DFT results

Q: What does r2SCAN meta-GGA give for Sn3Ag2Se6 [C2/m, monoclinic]?
A: The unscreened plasma energy of free electrons is 3.56 eV, the least unscreened plasma energy over polarisations is 3.14 eV, the lowest plasmon is 16.31 eV, the sunlight absorbed by an opaque piece is 60 %, the daylight through a 10 nm film is 36 % and the width of hyperbolic range is 0.01 eV.

Q: What does r²SCAN+rVV10 give for C10H8ClN [Pca2_1, orthorhombic]?
A: The mean electron effective mass is 4.80 m_e.

Q: What does r²SCAN+rVV10 give for Sb2TeBr [R-3m, rhombohedral]?
A: The formation energy is -0.27 eV/atom.

Q: What does r²SCAN+rVV10 give for AlCaRbS3 [Cmcm, orthorhombic]?
A: The hole mass (along a) is 0.45 m_e, the hole mass (along b) is 9.8 m_e and the hole mass (along c) is 15 m_e.

Task: estimate the r2SCAN meta-GGA result for Mo4ThNa4O16 [I4_1/a, tetragonal].
Answer: mean Bader basin volume (Na) 8.8 Å³, mean Bader basin volume (Th) 16.8 Å³, mean Bader basin volume (Mo) 10.5 Å³ and mean Bader basin volume (O) 16.7 Å³

Task: estimate the r²SCAN+rVV10 shifted to the HSE06 gap result for YAgRbCl5 [C2/c, monoclinic].
Answer: refractive index at long wavelengths 1.71, electronic permittivity 2.94, refractive index at 589 nm 1.74, birefringence at long wavelengths 0.032, birefringence at 589 nm 0.037 and Abbe number 37

Q: What does r2SCAN meta-GGA give for RhMnYGe2 [I-4m2, tetragonal]?
A: The states at the Fermi level per eV per atom of its element (Y 4d) is 0.46, the states at the Fermi level per eV per atom of its element (Mn 3d) is 0.34, the states at the Fermi level per eV per atom of its element (Rh 4d) is 0.45, the states at the Fermi level per eV per atom of its element (Ge 4s) is 0.015 and the states at the Fermi level per eV per atom of its element (Ge 4p) is 0.19.

Q: What does r²SCAN+rVV10 give for C8H8O5 [P-1]?
A: The energy above hull is 225 meV/atom, the cohesive energy is 4.99 eV/atom and the density is 1.59 g/cm³.

Task: estimate the r2SCAN meta-GGA result for Ni5Tb2C3 [P4/mbm, tetragonal].
Answer: volume 12.7 Å³/atom

Task: estimate the r²SCAN+rVV10 result for Ba4BiSbO [I4mm].
Answer: electron mass (in the ab plane) 0.19 m_e and electron mass (along c) 0.90 m_e

Task: estimate the r²SCAN+rVV10 result for C3HAg2N3O3 [C2/c, monoclinic].
Answer: elastic constant (C11) 142 GPa, elastic constant (C12) 60.5 GPa, elastic constant (C13) 59.8 GPa, elastic constant (C22) 158 GPa, elastic constant (C23) 29.3 GPa and elastic constant (C33) 49.8 GPa

Q: What does r2SCAN meta-GGA give for PuMgAcO6 [P312, trigonal]?
A: The site moments (Pu) is 1.17 μB and the site moments (O) is -0.06 μB.